Computed values

Formula	Symmetry	Functional	Result
KMnP (potassium manganese phosphide)	P4/nmm, No. 129	r²SCAN	mean K Bader volume 22.2 Å³; mean Mn Bader volume 13.6 Å³; mean P Bader volume 32.5 Å³
ScZrPd	Cmcm	r²SCAN	mean Sc Bader volume 11.7 Å³; mean Zr Bader volume 20.2 Å³; mean Pd Bader volume 26.5 Å³
intermetallic La₄NiGa₃	Pmm2, No. 25	r²SCAN	mean La Bader volume 26.5 Å³; mean Ni Bader volume 22.3 Å³; mean Ga Bader volume 27.8 Å³
FeCl₂·2H₂O	C2/m, No. 12	r2SCAN+U+rVV10	mean Fe Bader volume 10.3 Å³; mean O Bader volume 17.1 Å³; mean H Bader volume 2.0 Å³; mean Cl Bader volume 28.2 Å³
K₂SrAcO₄ (potassium strontium actinium oxide)	P2/m, No. 10	r²SCAN	mean K Bader volume 20.2 Å³; mean Sr Bader volume 17.4 Å³; mean Ac Bader volume 22.0 Å³; mean O Bader volume 18.4 Å³
intermetallic Mg₄PdPt	C2/m, No. 12	r²SCAN	mean Mg Bader volume 7.0 Å³; mean Pd Bader volume 37.5 Å³; mean Pt Bader volume 40.1 Å³
intermetallic Sc₃Cu₂Ga₂	Immm, No. 71	r²SCAN	mean Sc Bader volume 12.2 Å³; mean Cu Bader volume 18.5 Å³; mean Ga Bader volume 25.1 Å³
C₂₄H₂₆N₄O₄	P1̄, No. 2	r2SCAN+rVV10	mean C Bader volume 8.8 Å³; mean H Bader volume 6.6 Å³; mean O Bader volume 14.0 Å³; mean N Bader volume 15.6 Å³